Calculated properties

formula; space group; case; theory; remark; γ_surf [J/m^2]; lab value
(110) WCoCuAl surface; P4mm; t_film = 7.9 Å; LDA; doubtful: it includes the strain energy of another functional's geometry; 2.5; -
(10-10) NiAs-type MoN surface; P63/mmc; t_film = 5.0 Å; LDA; -; 1.3; -
(110) rock-salt LiCl surface; Fm-3m; t_film = 7.2 Å; PET-OMat-S (machine-learned potential); -; 0.3; -
corundum-type In2O3; R-3c; (0001) surface, 9.8 Å film; GGA-PBEsol; doubtful: it includes the strain energy of another functional's geometry; 1.1; -
(11-20) InGaSbAs surface; P3m1; t_film = 8.5 Å; GGA-PBEsol; doubtful: it includes the strain energy of another functional's geometry; 0.3; -
(110) TiRu2Cu surface; P4/mmm; t_film = 4.3 Å; r²SCAN; doubtful: it includes the strain energy of another functional's geometry; 2.0; -
(100) TaW2 surface; Fmmm; t_film = 4.8 Å; GGA-PBEsol; doubtful: the cells may differ in a second way, such as a distortion that only some of them made, so their differences needn't come from the stated change; 4.0; -
(11-20) AlB2P3 surface; P3m1; t_film = 5.1 Å; GGA-PBE; -; 1.0; -
(010) ScInN2 surface; Pmmn; t_film = 9.1 Å; rev-vdW-DF2; doubtful: it includes the strain energy of another functional's geometry; 1.1; -
(001) rock-salt HfC surface; Fm-3m; t_film = 4.7 Å; MACE-MPA-0 (machine-learned potential); -; 2.0; HfC (phase not stated): mean surface energy 1.825 J/m² (1773 K, multiphase equilibrium)
In; P63/mmc; (0001) surface, 13.8 Å film; GGA-PBE; -; 0.3; In (I4/mmm): mean surface energy 0.63 J/m² (generally measured just below melting point)
CoWP; Pnma; (001) surface, 13.4 Å film; vdW-DF; -; 2.2; -